First-principles data

amorphous HfO2 with 6.7 OH/nm², reaction HfCl4 → HfCl3* + Cl* at a full inhibitor layer of iodoethane (bound by EtI → C2H5* + I*; 1.7 per nm²), 1.19 nm² cell, gas at 10 Pa
functional: transition-state theory on rev-vdW-DF2//r²SCAN+rVV10
remark: not checked against measurements; one patch of a glass that a learned potential made; with estimated vibrations
log10 of the rate constant of the reaction from the adsorbed state in s⁻¹ (250 °C): 2.5

bare Ru(0001), reaction APTES → Si(OEt)2(C3H8N)* + OEt* (APTES = (3-aminopropyl)triethoxysilane), 1.01 nm² cell
functional: r²SCAN+rVV10
remark: crowded by its periodic images
Si-O distance at the transition state (a bond that the reaction breaks): 2.13 Å
lower bound on the transition state's imaginary frequency: 76 cm-1

amorphous In-Ga-Zn-O (In:Ga:Zn = 1:3:2), Ga atom (bonded to 5 O at 1.87 to 2.03 Å), defect-free, quenched sample 1
functional: DFT (r2SCAN)
remark: such values missed their lab check; a learned potential made the glass
quadrupole coupling C_Q of ⁷¹Ga: -10.8 MHz
field-gradient asymmetry η: 0.61

gas-phase reaction PBr2 → PBr + Br
functional: CCSD(T)//PBE0-D3(BJ)
bond dissociation enthalpy at 298 K: 251.9 kJ/mol